4H-silicon carbide, Si-site Cu (Cu_Si), most favourable atomic arrangement for each defect charge | DFT-HSE06 (remark: a doubtful electronic state; it may have changed its form; not checked against measurements) | change in defect formation energy at +2% biaxial strain in the (001) plane for charge state -2, with the Fermi level at the VBM -449 meV
SiO₂ (amorphous, OH-terminated, rearranged) with F substituted for OH at an areal density of 2.8 nm⁻², 1.45 nm² surface cell | r2SCAN+rVV10 (remark: from a provisional projection; one patch of a glass that a learned potential made) | mean F-Si ICOHP for added fluorine bonded to 1 Si -9.08 eV | mean F-Si bond order (ICOBI) for added F bonded to 1 Si 0.68
the reaction SiHOCH3* → CH3O* + SiH* on Si-terminated NbSi2(10-12) | harmonic transition-state theory on rev-vdW-DF2 (remark: this method missed its lab check on barriers) | log10 of the site-normalized backward rate constant in s⁻¹ at unit coverages, 300 °C 6.9
reaction AlH2(Me-amd)* → AlH(Me-amd)* + H* on Cu(111), Me-amd: N,N'-dimethylacetamidinate | harmonic transition-state theory on r2SCAN+rVV10//rev-vdW-DF2 (remark: the same calculation in rev-vdW-DF2 missed its lab check on barriers; no saddle, as the path falls straight to the products; a reactant or product has no intact minimum) | log10 of the site-normalized backward rate constant in s⁻¹ at unit coverages, 300 °C 9.3
gaseous EtOH, name: ethanol | binary-encounter-Bethe (BEB) theory on Hartree-Fock orbitals with an ωB97M-V threshold (remark: not checked against measurements) | total electron-impact ionization cross section at 12 eV 0.122 Å² | total electron-impact ionization cross section at 15 eV 0.547 Å² | total electron-impact ionization cross section at 20 eV 1.96 Å² | total electron-impact ionization cross section at 30 eV 4.37 Å² | total electron-impact ionization cross section at 50 eV 6.59 Å² | total electron-impact ionization cross section at 70 eV 7.22 Å²
polar orthorhombic HfO₂ (space group 29) with a cation-site Si fraction of 6.25%, epitaxially strained to the (001) plane of the polar phase at +1% biaxial strain, in its own lowest-energy orientation, single Hf₃₀Si₂O₆₄ SQS | DFT (LDA) (remark: not checked against measurements; the polar phase is strongly distorted) | relative energy (polar Pca2_1 film = 0) -6.1 meV per formula unit
Nb(CH₃)F₄···Al(CH₃)₂F product complex formed by gas-phase ligand exchange between NbF₅ and Al(CH₃)₃, singlet state | ωB97X-D3(BJ) | Nb-F bond length (bond that breaks during the reaction) 2.13 Å | MBO(Nb–F) for the bond broken during the reaction 0.37 | Al-C bond length (bond that breaks during the reaction) 4.37 Å | MBO(Al–C) for the bond broken during the reaction 0.00 | d(Nb–C) for the bond formed by the reaction 2.11 Å | Mayer bond index of the Nb-C bond that the reaction creates 1.16
OSG (SiCOH) with one methyl group per three Si atoms (modeled as Si₃₀C₁₀O₅₅H₃₀), reaction Si-O + HF → Si-F + H-O of one molecule with one Si-O bond, at a typical Si–O–Si linkage of 164°, breaking bond 1.6 Å, target Si bonded to 4 O, leaving O to 2 Si | PBE0-D3(BJ) on r2SCAN+rVV10 geometries (remark: the glass is a bond-switching model) | computed band gap at Γ of the host cell before the molecule is added 8.00 eV | computed band gap Eg of the simulation cell (Γ point, pre-reactive complex) 8.08 eV | computed HOMO–LUMO gap of the product cell at Γ 7.81 eV
Nb_Mo–H_ad complex in free-standing monolayer 2H-MoS₂ | DFT-HSE06 (remark: the same atoms are lower as another defect; such sites, shapes and spins missed their lab check) | N_↑ − N_↓ (q = -1) 1 μB | dNN(Nb–S), q = -1 2.43 Å | Bader net charge on niobium in charge state -1 1.68 e | dNN(H–S), q = -1 1.38 Å | vertical height of H above the outermost atomic layer of the monolayer, charge state -1 1.14 Å | Bader net charge on hydrogen in charge state -1 0.02 e
aluminum interstitial in amorphous Y₂O₃, net charge +1, mean of the cells | DD-PBE0 on r2SCAN geometries (remark: not checked against measurements; a learned potential made the glass; charge or spin leaves the guest in some cells; a saddle is unconfirmed; a lower path may be missing) | overall barrier to travel 10 Å from the most stable position 3.53 eV
CH₃CCHCCH* → CH₃CCH* + CHC* on Si-terminated NiSi₂(111) | r2SCAN+rVV10//rev-vdW-DF2 (remark: not checked against measurements) | reaction energy for separately adsorbed reactants and products 1.43 eV
Ia-3 phase of In₂O₃ with hafnium incorporated at 3.12% of its indium sites (9.5×10²⁰ dopants per cm³), charge-neutral periodic doping, site bonded to 6 oxygen atoms, cell fixed to the undoped r2SCAN lattice, dopant site symmetry 2, no spin-orbit interaction | LAK on r2SCAN geometries (remark: not checked against measurements) | computed undoped band-gap energy Eg0 1.913 eV
amorphous Si₃N₄ with 4.3×10¹⁴ cm⁻² NH₂ and 4.3×10¹⁴ cm⁻² NH, reaction N-H* + HfCl4 → N-HfCl3* + HCl at a full inhibitor layer of benzotriazole (bound by benzotriazole + NH2* → C6H4N3* + NH3; 3.4 per nm²), 1.16 nm² supercell | HSE06-D3(BJ)//r2SCAN+rVV10 (remark: not checked against measurements; its edge-sharing tetrahedra may be unusually reactive; one patch of a glass that a learned potential made; the slab has a lower form) | ΔEr for non-interacting reactants going to non-interacting products 0.37 eV
amorphous In-Ga-Zn oxide (In:Ga:Zn = 3:1:2), Zn atom (bonded to 4 O at 1.90 to 2.05 Å) (the higher in coupling of 2 such), defect-free, quenched sample 4 | r2SCAN with semicore states (remark: such values missed their lab check; a learned potential made the glass) | zinc-67 quadrupolar coupling C_Q 24.8 MHz
GaFCl + H⁺ + 2e⁻ channel in the electron ionization of gas-phase GaHFCl | r2SCAN-D4//ωB97X-D3(BJ) (remark: not checked against measurements) | thermochemical reaction threshold ΔE(0 K) 16.82 eV
cubic magnesium oxide (MgO) (Fm3̄m), Mg-site La (La_Mg), N_defect = 1e20 cm^-3, charge state +1, free-carrier scattering omitted | HSE06 (partly with r2SCAN force constants) + T-matrix and Boltzmann transport (remark: the same calculation in r2SCAN missed its lab check on dopants that give free carriers; the defect's scattering is probably a little low) | LTC at 300 K with a 20 nm boundary MFP 14.9 W/mK | LTC at 300 K with a 100 nm boundary MFP 21.6 W/mK | LTC at 300 K with a 1000 nm boundary MFP 27.7 W/mK
coherent, periodic (111) multilayer of perovskite-phase SrTiO₃ and BaTiO₃, R3m symmetry, 1/1 cation layers per period, zero-stress geometry, a ≤ b ≤ c in pseudocubic notation, single-domain state at constant strain and 0 K | DFT-PBEsol (remark: the same calculation in r2SCAN+rVV10 missed its lab check; the cell is polar, so this may be a frozen ferroelectric's response; omits the quantum motion that keeps real SrTiO3 non-polar) | finite-field dielectric constant along the stacking direction between ±1 MV/cm 68.4 | polarization induced by 1 MV/cm (normal to the layers, in the stiffer sense) 4.69 μC/cm² | energy density stored at 1 MV/cm (normal to the layers, in the stiffer sense) 2.20 J/cm³ | polarization induced by 1 MV/cm (normal to the layers, in the softer sense) 7.25 μC/cm² | energy density stored at 1 MV/cm (normal to the layers, in the softer sense) 4.00 J/cm³
B4 zinc oxide, F–N complex (F_O–N_O), charge +1, spin 1/2, about Cs symmetry, nucleus: O with 4 Zn at 1.97 to 1.99 Å, 3.16 Å from the atom with the most spin, mean of 2 alike | DFT-HSE06 | isotropic hyperfine interaction with the oxygen-17 nucleus -12.5 MHz | b(¹⁷O) in A∥ = a + 2b -8.32 MHz | ¹⁷O nuclear quadrupole coupling e²Qq/h -0.87 MHz | electric field gradient asymmetry parameter 0.04 | Voronoi spin population of the atom 0.048 electrons | spin-up minus spin-down s occupation in the atom's PAW sphere 0.002 electrons
monoclinic hafnium oxide, O-site N (N_O), O site in a shell of 3 Hf, mean radius 2.08 Å, charge states 0 and -1 with net moments of 1 μB and 0 μB respectively, the -1 state being metastable | HISS (remark: one charge is never the lowest (negative U); such values missed their lab check) | vertical PL energy, conduction band electron captured by the defect at q = 0 2.44 eV | vertical photoionization energy for electron emission from charge state -1 5.00 eV
BHCl adsorbed on Ni(111) | rev-vdW-DF2 | net Bader charge of the adsorbate -0.11 e | change in work function due to adsorption of one adsorbate per 0.85 nm² 0.04 eV | highest-frequency harmonic mode of the adsorbate 1767 cm^-1
Pca2₁ Hf₀.₅Zr₀.₅O₂ with 6.25% Sc on cation sites, compensated by vacancies on 1.56% of O sites, (111) thin film, -3% epitaxial strain, one Hf₁₅Zr₁₅Sc₂O₆₃ SQS supercell, lowest unconstrained path found for ferroelectric switching of 32 f.u. | HSE06 on r2SCAN+rVV10 geometries (remark: not checked against measurements; the path passes a structure below both polar states; its saddle is one of uniform reversal) | polarisation switching barrier 8.1 meV per formula unit
AsO₂ + I⁻ channel of DEA to gaseous AsO₂I | CCSD(T)//ωB97X-D3(BJ) (remark: not checked against measurements) | thermochemical reaction threshold ΔE(0 K) -1.38 eV
surface step Pt(CH₃)* + H* → Pt* + CH₄* on the Pt(111) surface | rev-vdW-DF2 (remark: the saddle is only one stage's, and another may be higher; DFT didn't follow the whole path) | breaking Pt-C bond distance at the TS 2.13 Å | carbon-hydrogen distance in the activated complex (bond being formed) 1.56 Å | magnitude of the imaginary vibrational wavenumber at the saddle point, slab kept rigid 701 cm^-1 | Bader charge on the adsorbate in the transition state (net) 0.16 e | ZPE correction to the forward barrier 0.04 eV
single Ru adatom on 1 ML pseudomorphic Au/W(110) | r2SCAN+rVV10 (remark: this method missed its lab check on metal adatoms; the added element's arrangement is assumed) | adatom adsorption energy E_ads (gas-phase atom as zero, negative if bound) -3.616 eV
low-density a-InGaZnO₄ model with ρ = 5.24 g·cm⁻³, O atom (bonded to 2 In and 1 Ga; 2.68 Å from the defect) at an O vacancy (charge 0; the missing O was bonded to 2 In and 1 Ga; nearest metals In at 2.4 Å, In at 2.5 Å, Ga at 3.1 Å, Ga at 3.4 Å and In at 3.5 Å) | LAK on r2SCAN geometries (remark: such values missed their lab check; a learned potential made the glass) | C_Q(¹⁷O) 3.62 MHz
near-interface Si vacancy in Si₄O₅N₂/Si(001), distance to interface 2: 8.9 Å, within Si, site coordination: 4 Si, Fermi level: Si VBM, reference phase: Si | DFT-r2SCAN (remark: one site in one model; not checked against measurements) | formation energy, charge state +2 4.28 eV
aqueous C6H11N3O2²⁺, singlet, protonated at amine N, carboxyl O and ring N ×2; ligand, in any protonation state: L-histidinate | ωB97M-V/SMD//B3LYP-D4 with 12 explicit outer waters | average total IAO charge on the outer-sphere water molecules 0.42 e
isolated system of one neutral hydrogen atom and one neutral magnesium atom, collision: head-on, energy: CM frame, electronic state: lowest found | scalar-relativistic ωB97M-V (remark: not checked against measurements) | turning-point distance for a collision energy of 1000 eV 0.0999 Å
Hf2=O• dangling bond near the a-HfO₂/1L MoS₂ interface, within non-crystalline HfO₂, 1.2 Å from interface no. 1 | HSE06+D3(BJ) (remark: one site in one model; shallow levels aren't counted) | charge state of lowest formation energy for EF at the MoS₂ monolayer VBM 0.00 e | lowest-energy charge state when the Fermi level is at the conduction band edge of the MoS₂ monolayer -1 e
CoH(PF₂)(PF₃)* fragmentation step giving CoH(PF₃)* + PF₂* on a CoAl(110) slab with an Al/Co mixed termination | optB88-vdW//rev-vdW-DF2 (remark: this method puts whole depositions too far uphill; a ligand is bound by another atom than usual; the program warned about an electronic state) | reaction energy for separately adsorbed reactants and products 0.15 eV
NH₂/OH/NH-terminated amorphous Si₂N₂O (1.7, 3.4 and 3.4 groups/nm², respectively), reaction O-H* + Hf(NMe2)4 → O-Hf(NMe2)3* + HNMe2 (with further changes of bonds; Hf(NMe2)4 = tetrakis(dimethylamido)hafnium), cell footprint 1.18 nm², gas pressure set to 10 Pa | transition-state theory on rev-vdW-DF2//r2SCAN+rVV10 (remark: this method missed its lab check on sticking probabilities; crowded by its periodic images; its edge-sharing tetrahedra may be unusually reactive; one patch of a glass that a learned potential made; other bonds change too; the adsorbed molecule has a nearly broken bond; the slab has a lower form; with estimated vibrations) | log10 of the net rate per site in s⁻¹ at 150 °C, ignoring competing reactions 1.7 | log10 of the net rate per site in s⁻¹ at 250 °C, ignoring competing reactions -0.4 | log10 of the net rate per site in s⁻¹ at 350 °C, ignoring competing reactions -1.8 | log10 of the net rate per site in s⁻¹ at 450 °C, ignoring competing reactions -2.8
h-boron nitride, B–H complex (B_N–Hᵢ), at the measured lattice, charge +1, Cs symmetry, local vibrational mode: the highest of 2, mainly a stretch of B-H | DFT-HSE06 | harmonic mode frequency ω (96-site supercell, Brillouin zone sampled at one point) 2172 cm^-1